1. Mn5TiO12 [Cmmm, No. 65]: hybrid DFT (HSE06) density 5.11 g/cm³, energy above competing phases 15 meV/atom
2. CaGa2AlON3 [P3m1, No. 156]: DFT (r2SCAN) density 4.65 g/cm³, energy above competing phases 71 meV/atom, cohesive energy 5.03 eV/atom
3. Cu3MoO6 [Ia-3, No. 206]: r2SCAN+U density 5.87 g/cm³, energy above competing phases 92 meV/atom
4. La2NiTiO6 [P-1, No. 2]: r2SCAN+U density 6.52 g/cm³, energy above competing phases 17 meV/atom
5. TiV2O7 [C2]: r2SCAN+U density 3.62 g/cm³, energy above competing phases 53 meV/atom
6. YNb3O6 [P6322, No. 182]: DFT (r2SCAN) density 6.03 g/cm³, energy above competing phases -25 meV/atom, cohesive energy 7.04 eV/atom
7. Sc2Mo3GeB2 [I-42m]: DFT (r2SCAN) density 6.91 g/cm³, energy above competing phases 89 meV/atom, cohesive energy 5.67 eV/atom, states at Fermi level 0.22 per eV per atom
8. NbZnSi [Cmcm]: DFT (r2SCAN) density 6.68 g/cm³, cohesive energy 4.47 eV/atom, states at Fermi level 0.664 per eV per atom
9. ordered W0.5Mo0.5Se0.5S1.5 [P3m1, No. 156]: r2SCAN+rVV10 density 6.73 g/cm³, energy above competing phases 26 meV/atom, cohesive energy 5.26 eV/atom
10. Cs7Ag4 [P3, No. 143]: DFT (r2SCAN) density 2.75 g/cm³, energy above competing phases 25 meV/atom, cohesive energy 1.45 eV/atom, states at Fermi level 0.74 per eV per atom
11. antimony(III) oxyfluoride (SbOF) [P212121, No. 19]: r2SCAN+D4 density 5.07 g/cm³, energy above competing phases 37 meV/atom
12. NH4CuSO3 [R-3, No. 148]: r2SCAN+U density 2.73 g/cm³ [expt.: NH4CuSO3 (hexagonal, R-3m): density = 2.73 g/cm³ (directly measured density)]
13. MoReSi2 [P-6m2, No. 187]: DFT (r2SCAN) density 9.74 g/cm³, cohesive energy 5.84 eV/atom, states at Fermi level 0.366 per eV per atom
14. BaTl2O [P4/nmm, No. 129]: DFT (r2SCAN) density 9.02 g/cm³, energy above competing phases 42 meV/atom, cohesive energy 3.59 eV/atom, states at Fermi level 0.20 per eV per atom
15. defect pyrochlore Pb4Ru4O13: DFT (r2SCAN) density 8.78 g/cm³, energy above competing phases -39 meV/atom, cohesive energy 4.76 eV/atom, states at Fermi level 0.27 per eV per atom
16. KInThCl6 [P-62c, No. 190]: r2SCAN+rVV10 density 4.23 g/cm³, energy above competing phases 9 meV/atom, cohesive energy 4.15 eV/atom
17. CaB2C14 [Cmmm, No. 65]: DFT (r2SCAN) density 1.93 g/cm³, energy above competing phases 27 meV/atom, cohesive energy 7.23 eV/atom, states at Fermi level 0.00 per eV per atom
18. Ba2Pt2PbGe [P21, No. 4]: DFT (r2SCAN) density 9.00 g/cm³, energy above competing phases 2 meV/atom, cohesive energy 4.59 eV/atom, states at Fermi level 0.208 per eV per atom
19. CuMg2Se6 [P21/c, No. 14]: r2SCAN+rVV10 density 4.99 g/cm³, energy above competing phases 59 meV/atom, cohesive energy 3.32 eV/atom, states at Fermi level 0.31 per eV per atom
20. RuAl6Ge2 [P-62m]: DFT (r2SCAN) density 4.59 g/cm³, energy above competing phases 91 meV/atom, cohesive energy 4.13 eV/atom, states at Fermi level 0.25 per eV per atom
21. K3Na(TeO3)2 [P-3]: DFT (r2SCAN) density 3.60 g/cm³, energy above competing phases 19 meV/atom, cohesive energy 3.72 eV/atom
22. PH7ClF3 [P1, No. 1]: r2SCAN+rVV10 density 1.67 g/cm³, energy above competing phases 21 meV/atom, cohesive energy 2.97 eV/atom
23. MgBe3Al4B4 [P-43m, No. 215], nonmagnetic calculation: DFT (r2SCAN) density 2.53 g/cm³, cohesive energy 4.32 eV/atom
24. Zn2PI [Pna21, No. 33]: r2SCAN+rVV10 density 4.73 g/cm³, energy above competing phases -6 meV/atom, cohesive energy 2.52 eV/atom
25. Rb4Re2O9 [P1, No. 1]: DFT (r2SCAN) density 4.68 g/cm³, energy above competing phases 27 meV/atom, cohesive energy 4.88 eV/atom
26. SrFe2O4 [Pca21]: DFT (r2SCAN) density 4.35 g/cm³, energy above competing phases 13 meV/atom, cohesive energy 5.36 eV/atom
27. CaDyTiTaO4N2 [Pc, No. 7]: DFT (r2SCAN) density 7.35 g/cm³, energy above competing phases 45 meV/atom
28. tetrafluorophosphorane (PHF4) [Fmm2, No. 42]: r2SCAN+rVV10 density 2.50 g/cm³, energy above competing phases 29 meV/atom, cohesive energy 3.85 eV/atom
29. LiInPb2 [P4/mmm, No. 123]: DFT (r2SCAN) density 8.48 g/cm³, energy above competing phases 41 meV/atom, cohesive energy 2.56 eV/atom, states at Fermi level 0.36 per eV per atom
30. InAsS [P21/m, No. 11]: r2SCAN+rVV10 density 5.65 g/cm³, energy above competing phases 47 meV/atom, cohesive energy 3.39 eV/atom, states at Fermi level 0.06 per eV per atom
31. Bi2O2(TeO3) [P1]: r2SCAN+rVV10 density 8.00 g/cm³, energy above competing phases 10 meV/atom, cohesive energy 4.05 eV/atom [expt.: Bi2O2(TeO3) (smirnite, Aem2): density = 7.78 g/cm³ (specific gravity)]
32. half-Heusler VFeSb: DFT (r2SCAN) density 7.98 g/cm³, cohesive energy 4.07 eV/atom